DFT results

InTe-II, (210) surface; r²SCAN+rVV10; E_vac − E_F 4.43 eV
Ba(BF4)2 (C2/m); HSE06; computed E_g 10.59 eV
Y2CoSn6 intermetallic (Cmmm, orthorhombic); r²SCAN; calculated density 7.25 g cm⁻³; ΔE vs. competing phases 15 meV/atom; cohesive energy of the solid 4.03 eV/atom; DOS at the Fermi level 0.40 per eV per atom
magnesium arsenide MgAs4 (P4_12_12, tetragonal); HSE06; computed E_g 1.45 eV
magnesium zinc telluride MgZn4Te5 (P3m1, trigonal); HSE06; computed minimum direct band gap 2.29 eV
calcium manganese arsenide CaMn2As2 (P-3m1, trigonal), (10-12) surface; r²SCAN; surface energy σ 0.98 J/m²
ordered inverse spinel Mg2TiO4, temperature: 300; Boltzmann equation in r²SCAN+U; mean phonon thermal conductivity κ_ph at 300 K calculated using r2SCAN with a Hubbard U correction 14.16 W m⁻¹ K⁻¹; lattice thermal conductivity along the least conductive direction at 300 K (BTE, r2SCAN+U) 13.96 W m⁻¹ K⁻¹; lattice thermal conductivity anisotropy κ_max/κ_min at 300 K (r2SCAN+U, BTE) 1.04; r2SCAN+U BTE mode-averaged phonon linewidth normalized by frequency at 300 K 1.49 %; proportion of κ_lat due to intermode phonon tunnelling at 300 K (Boltzmann transport, r²SCAN+U) 5.46 %
wurtzite MgO; HSE06; computed minimum direct band gap 5.15 eV; calculated density 2.84 g cm⁻³; ΔE vs. competing phases 94 meV/atom [experimental value: MgO (Fm-3m): band gap 7.7 eV (approximate); MgO (periclase, cubic, Fm-3m): density 3.6 g/cm³]